## alpha-quartz silicon(IV) oxide, Cu incorporated on the Si sublattice (Cu_Si), μ_tot(q = 0) = 3 μB, μ_tot(q = -1) = 2 μB
HISS results
remark: from an extrapolated curve; such barriers missed their lab check, and real ones can be far lower
hole capture barrier E_b (classical, CCD, initial charge state q = -1): 0.57 eV

## rutile SnO2 (P42/mnm), Al on Sn's site next to a vacancy of O, charge +2, spin 1/2, about Cs symmetry, nucleus: O with 1 Al at 1.91 Å and 2 Sn at 2.12 to 2.13 Å, 2.63 Å from the atom with the most spin, mean of 2 alike
HSE06 results
site-projected net spin of p character (PAW sphere): 0.046 electrons

## TaCl5 adsorbed on Ir(111)-(2×2)-O with 0.25 ML O in fcc hollows, coverage 0.98 per nm², reacted: split into TaCl4 (on Ir and O) and Cl (on Ir), 1 Ta-Cl bond opened
rev-vdW-DF2 results
remark: not checked against measurements; other products may be lower
reaction energy for chemisorption from the gas, with reaction at the surface (negative = exothermic): -3.04 eV

## gas-phase dissociation MeCp → C5H4 (SMILES [C]1C=CC=C1) + CH3, parent molecule: methylcyclopentadienyl radical
r2SCAN-D4//ωB97X-D3(BJ) results
remark: not checked against measurements
0 K bond dissociation energy: 4.21 eV

## amorphous SiOₓ with x = 1.75 (modelled as Si40O70), reaction Si-Si + HF → Si-F + H-Si of one molecule with one Si-Si bond, at one 2.38 Å bond picked as typical, with the attacked Si bonded to 3 O and 1 Si, and the leaving Si to 3 O and 1 Si at angles of 109°, 110° and 117° to the bond
PBE0-D3(BJ) on r2SCAN+rVV10 geometries results
remark: barely checked against measurements; the glass is a bond-switching model; other bonds change too; probably about 0.2 eV too low, to judge by coupled cluster on molecules
E(TS) − E(free molecule) − E(empty glass): 1.68 eV
energy barrier relative to the most stable pre-reaction complex at the bond: 1.98 eV

## TiF4(ads) on TiN(100) with N/Ti termination
RPBE//rev-vdW-DF2 results
remark: the same calculation in rev-vdW-DF2 missed its lab check
E_ads (negative if bound): -1.63 eV
formation energy relative to Ti(s), HF(g) and H2(g): -7.32 eV

## amorphous InGaZnO_x (In/Ga/Zn molar ratio 1/3/6), O atom (neighbours Ga at 1.83 Å (which has 3 O), Ga at 2.04 Å (5 O), In at 2.17 Å (5 O), Zn at 2.39 Å (5 O); 3.08 Å from the defect) at an O vacancy (charge +1; the missing O was bonded to 2 Ga and 1 Zn; nearest metals Ga at 1.7 Å, Ga at 1.8 Å, Zn at 2.6 Å, Zn at 3.2 Å and Ga at 3.3 Å)
r2SCAN results
remark: not checked against measurements; a learned potential made the glass; this form is never the stable one in HSE06
oxygen-17 isotropic hyperfine coupling (HFC): -19.9 MHz
¹⁷O hyperfine tensor eigenvalue closest to zero: -6.3 MHz
¹⁷O HFC tensor principal value of intermediate magnitude: -6.7 MHz
principal value of A(¹⁷O) with the largest magnitude: -46.8 MHz

## pair of neutral Mg and Kr atoms in vacuum, putative electronic ground state
scalar-relativistic r2SCAN results
energy of the next electron configuration found above the lowest at 0.25 Å separation: 0.15 eV
energy of the next electron configuration found above the lowest at 0.3 Å separation: 0.80 eV
energy of the next electron configuration found above the lowest at 0.35 Å separation: 0.74 eV
energy of the next electron configuration found above the lowest at 0.4 Å separation: 0.73 eV
energy of the next electron configuration found above the lowest at 0.45 Å separation: 0.73 eV
energy of the next electron configuration found above the lowest at 0.5 Å separation: 0.73 eV